Calculated properties

When the etch step (*N)2ZrF2 + HF(g) → (*N)ZrF3 + *NH (HF breaking the Zr-N back bond; once the site has reacted with 1 HF; Zr in place of the reacting Si atom; the site also has a dative bond to *NH; the site also has a dative bond to *NH2) on β-Si3N4(0001) with 6.0 × 10¹⁴ NH2/cm² and 6.0 × 10¹⁴ NH/cm² (cell area 1.50 nm²) is calculated with HSE06-D3(BJ)//r2SCAN+rVV10 (remark: the saddle covers only a later part of the step; the saddle may be that of another motion), the calculated gap of the thin slab with its surface states (at the transition state) is 4.64 eV.

When the etch step (*Ge)3GeH + MeOH(g) → (*Ge)3Ge(OCH3) + H2(g) (MeOH replacing H) on Ge(111), with one H on each top Ge atom (1.25 nm² cell) is calculated with HSE06-D3(BJ)//r2SCAN+rVV10 (remark: its k-points omit Γ, so the gap may be too wide), the calculated gap of the thin slab with its surface states (before the step) is 1.82 eV, the highest occupied level of the slab (before the step, relative to vacuum) is -4.87 eV, the lowest unoccupied level of the slab (before the step, relative to vacuum) is -3.05 eV, the calculated gap of the thin slab with its surface states (at the transition state) is 1.82 eV, the calculated gap of the thin slab with its surface states (after the step, with any gaseous product gone) is 1.82 eV and the highest occupied level of the slab (after the step, with any gaseous product gone, relative to vacuum) is -4.86 eV.

When the etch step (*O)Si(OH)3 + H2O(g) → *OH + Si(OH)4(g) (H2O breaking the last Si-O back bond, with a neighbouring group of the surface as the proton's relay; once the site has reacted with 2 H2O) on Si2N2O (amorphous, surface groups per nm²: 1.7 NH2, 3.4 OH, 3.4 NH) (Si site with initial Si-O bond lengths of 1.62, 1.62, 1.63 and 1.63 Å, cleavage of the 1.62 Å bond, 1.18 nm² surface cell) is calculated with HSE06-D3(BJ)//r2SCAN+rVV10 (remark: one patch of a glass that a learned potential made; one site of one small amorphous model; the surface is metastable, as it has a lower form), the calculated gap of the thin slab with its surface states (before the step) is 5.28 eV, the highest occupied level of the slab (before the step, relative to vacuum) is -6.52 eV and the lowest unoccupied level of the slab (before the step, relative to vacuum) is -1.23 eV.

When the reaction O-H* + O-AlMe(OiPr)* → (O)2Al(OiPr)* + CH4 (later ligand exchange; following O-H* + AlMe2(OiPr) → O-AlMe(OiPr)* + CH4; the grafted Al is bonded to one O and one OH of the surface) on α-cristobalite SiO2(101) surface with 4.9 single silanol groups/nm² (cell area 1.63 nm²) is calculated with HSE06-D3(BJ)//r2SCAN+rVV10, the calculated gap of the thin slab with its surface states (before the step) is 6.22 eV, the highest occupied level of the slab (before the step, relative to vacuum) is -7.50 eV, the lowest unoccupied level of the slab (before the step, relative to vacuum) is -1.28 eV, the calculated gap of the thin slab with its surface states (at the transition state) is 6.61 eV, the calculated gap of the thin slab with its surface states (after the step, with any gaseous product gone) is 6.78 eV and the highest occupied level of the slab (after the step, with any gaseous product gone, relative to vacuum) is -7.97 eV.

When the etch step F2(g) → F (on a further Si) + F (on the site's neighbour Si), with the surface's Si-Si parted (the first reaction of F2 near the Si-Si chain bond of (*Si)(*SiF)2SiF) on Si(110), with one F on each top Si atom (1.25 nm² cell) is calculated with HSE06-D3(BJ)//r2SCAN+rVV10 (remark: its k-points omit Γ, so the gap may be too wide), the calculated gap of the thin slab with its surface states (before the step) is 2.43 eV, the highest occupied level of the slab (before the step, relative to vacuum) is -7.38 eV, the lowest unoccupied level of the slab (before the step, relative to vacuum) is -4.95 eV, the calculated gap of the thin slab with its surface states (at the transition state) is 1.62 eV and the calculated gap of the thin slab with its surface states (with the products adsorbed) is 2.45 eV.

When the reaction H2O(g) + Cl* → OH* + HCl(g) (exchange with a surface group; the molecule's H atom bonds to the surface group's Cl atom, and the rest of the molecule stays on the surface) at a surface Ga atom on otherwise clean GaN(11-20) surface (H on an adjacent N atom, 1.14 nm² surface cell) is calculated with HSE06-D3(BJ)//r2SCAN+rVV10 (remark: its k-points omit Γ, so the gap may be too wide), the calculated gap of the thin slab with its surface states (before the step) is 3.69 eV, the highest occupied level of the slab (before the step, relative to vacuum) is -6.79 eV, the lowest unoccupied level of the slab (before the step, relative to vacuum) is -3.11 eV, the calculated gap of the thin slab with its surface states (after the step, with any gaseous product gone) is 3.59 eV, the highest occupied level of the slab (after the step, with any gaseous product gone, relative to vacuum) is -6.54 eV and the lowest unoccupied level of the slab (after the step, with any gaseous product gone, relative to vacuum) is -2.95 eV.

We ran r2SCAN+rVV10 on the etch step (*Ge)(*Si)SiH2 → the surface without it + SiH2(g) (SiH2 leaving; once the site has reacted with 1 H2) on H/Si0.5Ge0.5(100)-(2×1) at a coverage of one H on each dimer atom (at the Si that starts bonded to H at 1.49, H at 1.49, Si at 2.35 and Ge at 2.39 Å, whose 2.39 Å bond breaks, whose 2.35 Å bond breaks, 1.22 nm² cell) (remark: its k-points omit Γ, so the gap may be too wide; one random arrangement of the alloy) and found that its calculated gap of the thin slab with its surface states (before the step) is 1.75 eV and its calculated gap of the thin slab with its surface states (after the step, with any gaseous product gone) is 0.69 eV.

When the reaction O-H* + O-SiH2(NEt2)* → (O)2SiH2* + HNEt2 (later ligand exchange; following O-H* + SiH2(NEt2)2 → O-SiH2(NEt2)* + HNEt2; the grafted Si is bonded to one O of the surface) on hydroxylated monoclinic HfO2(-111), with 2.3 terminal OH and 2.3 bridging OH per nm² (1.31 nm² cell) is calculated with HSE06-D3(BJ)//r2SCAN+rVV10 (remark: other bonds change too), the calculated gap of the thin slab with its surface states (at the transition state) is 5.26 eV, the calculated gap of the thin slab with its surface states (after the step, with any gaseous product gone) is 5.70 eV, the highest occupied level of the slab (after the step, with any gaseous product gone, relative to vacuum) is -7.56 eV and the lowest unoccupied level of the slab (after the step, with any gaseous product gone, relative to vacuum) is -1.87 eV.

We ran HSE06-D3(BJ)//r2SCAN+rVV10 on the etch step SF4(g) → F (on 3 La) + SF3 (on 2 La and 1 O), with the surface's La-O formed (SF4 breaking its S-F bond) on bare hexagonal La2O3(0001) (1.20 nm² cell) and found that its calculated gap of the thin slab with its surface states (before the step) is 5.38 eV, its highest occupied level of the slab (before the step, relative to vacuum) is -6.45 eV, its lowest unoccupied level of the slab (before the step, relative to vacuum) is -1.07 eV and its calculated gap of the thin slab with its surface states (with the products adsorbed) is 4.52 eV.

We ran HSE06-D3(BJ)//r2SCAN+rVV10 on the etch step (*C)3CH + HCl(g) → (*C)3CCl + H2(g) (HCl replacing H) on diamond(111), with one H on each top C atom (0.88 nm² cell) (remark: its k-points omit Γ, so the gap may be too wide) and found that its calculated gap of the thin slab with its surface states (before the step) is 3.75 eV, its highest occupied level of the slab (before the step, relative to vacuum) is -4.41 eV, its lowest unoccupied level of the slab (before the step, relative to vacuum) is -0.66 eV, its calculated gap of the thin slab with its surface states (after the step, with any gaseous product gone) is 3.83 eV, its highest occupied level of the slab (after the step, with any gaseous product gone, relative to vacuum) is -4.87 eV and its lowest unoccupied level of the slab (after the step, with any gaseous product gone, relative to vacuum) is -1.04 eV.

We ran r2SCAN+rVV10 on the reaction O-H* + MgCp2 → O-Mg(C5H5)* + CpH (first ligand exchange) on hydroxylated α-Al2O3(0001), with 5.1 terminal OH and 5.1 bridging OH per nm² (cell area 1.37 nm²) (remark: other bonds change too) and found that its calculated gap of the thin slab with its surface states (after the step, with any gaseous product gone) is 4.06 eV.

We ran r2SCAN+rVV10 on the etch step (*F)(*O)3ZnF → the surface without it + ZnF2(g) (ZnF2 leaving; once the site has reacted with 2 HF) on pristine (10-10) facet of hexagonal wurtzite ZnO (cell area 1.34 nm²) and found that its calculated gap of the thin slab with its surface states (before the step) is 1.26 eV and its calculated gap of the thin slab with its surface states (after the step, with any gaseous product gone) is 1.25 eV.

When the etch step *Al + *NH + HF(g) + NH3(g) → *Al-F + *NH-H + NH3(g) (HF splitting its H-F bond over Al and NH, with NH3 as the proton's relay) on AlN(10-10) surface passivated with one fluorine atom on every top-layer aluminum and one hydrogen atom on every top-layer nitrogen (cell area 0.93 nm²) is calculated with HSE06-D3(BJ)//r2SCAN+rVV10, the calculated gap of the thin slab with its surface states (before the step) is 6.05 eV, the highest occupied level of the slab (before the step, relative to vacuum) is -9.18 eV and the lowest unoccupied level of the slab (before the step, relative to vacuum) is -3.14 eV.

We ran r2SCAN+rVV10 on the reaction As2(g) → As2* (adsorption of a growth species) on clean GaP(110) surface (cell area 1.25 nm²) (remark: its k-points omit Γ, so the gap may be too wide) and found that its calculated gap of the thin slab with its surface states (before adsorption) is 1.88 eV and its calculated gap of the thin slab with its surface states (with the molecule adsorbed) is 1.59 eV.

When the etch step *SbH + HF(g) → F (on 1 Ga) + *SbH-H (HF splitting its H-F bond; once the site has reacted with 1 HF) on GaSb(110) (clean surface) (cell area 1.58 nm²) is calculated with HSE06-D3(BJ)//r2SCAN+rVV10 (remark: its k-points omit Γ, so the gap may be too wide), the calculated gap of the thin slab with its surface states (before the step) is 1.66 eV, the highest occupied level of the slab (before the step, relative to vacuum) is -5.46 eV, the lowest unoccupied level of the slab (before the step, relative to vacuum) is -3.79 eV, the calculated gap of the thin slab with its surface states (at the transition state) is 1.54 eV and the calculated gap of the thin slab with its surface states (with the products adsorbed) is 1.53 eV.

When the reaction O-H* + ZnEt2 → O-ZnEt* + C2H6 (first ligand exchange) on hydroxylated β-phase Ga2O3(010) surface, with terminal and bridging OH densities of 5.8 and 5.8 nm⁻² (cell area 1.37 nm²) is calculated with r2SCAN+rVV10, the calculated gap of the thin slab with its surface states (before the step) is 3.40 eV, the calculated gap of the thin slab with its surface states (at the transition state) is 1.91 eV and the calculated gap of the thin slab with its surface states (after the step, with any gaseous product gone) is 2.28 eV.

We ran HSE06-D3(BJ)//r2SCAN+rVV10 on the reaction O-H* + AlEt3 → O-AlEt2* + C2H6 (first ligand exchange) on hydroxylated monoclinic ZrO2(-111), with 4.5 bridging OH per nm² (cell area 1.33 nm²) and found that its calculated gap of the thin slab with its surface states (before the step) is 5.54 eV, its highest occupied level of the slab (before the step, relative to vacuum) is -7.23 eV, its lowest unoccupied level of the slab (before the step, relative to vacuum) is -1.68 eV, its calculated gap of the thin slab with its surface states (at the transition state) is 3.69 eV, its calculated gap of the thin slab with its surface states (after the step, with any gaseous product gone) is 4.66 eV and its highest occupied level of the slab (after the step, with any gaseous product gone, relative to vacuum) is -6.64 eV.

When the reaction OH* + NH3 → NH2* + H2O (surface group's replacement) on a-InGaZnO4 surface with an areal OH density of 6.9 × 10¹⁴ cm⁻² (cell area 1.16 nm²) is calculated with HSE06-D3(BJ)//r2SCAN+rVV10 (remark: one patch of a glass that a learned potential made), the calculated gap of the thin slab with its surface states (before the step) is 3.01 eV, the highest occupied level of the slab (before the step, relative to vacuum) is -6.69 eV, the lowest unoccupied level of the slab (before the step, relative to vacuum) is -3.68 eV, the calculated gap of the thin slab with its surface states (after the step, with any gaseous product gone) is 3.00 eV, the highest occupied level of the slab (after the step, with any gaseous product gone, relative to vacuum) is -6.38 eV and the lowest unoccupied level of the slab (after the step, with any gaseous product gone, relative to vacuum) is -3.38 eV.

We ran HSE06-D3(BJ)//r2SCAN+rVV10 on the etch step SF4(g) → F (on 3 Mo) + SF3 (near the surface, with no covalent bond to it) (SF4 breaking its S-F bond) on monolayer MoS2, with one top S in 16 missing (1.40 nm² cell) (remark: its electronic state is in doubt; its k-points omit Γ, so the gap may be too wide; the path was followed in a higher electronic state) and found that its calculated gap of the thin slab with its surface states (with the products adsorbed) is 0.42 eV.